DFT results

Bi4 Nb13 O13 Ta6 [P4mm] was studied in DFT-r2SCAN (remark: the magnetic order is undecided), where its net magnetization equals 0.02 μB/atom.
Within r²SCAN+U, Cs2 Mo4 O13 [P6<sub>3</sub>] is found to have a net magnetization of 0.00 μB/atom.
Within vdW-DF-cx, Ge1 La2 Te7 [Cmm2] is found to have a net magnetization of 0.00 μB/atom.
Within r²SCAN+U, NiSiO3 [R-3] is found to have a net magnetization of 0.00 μB/atom.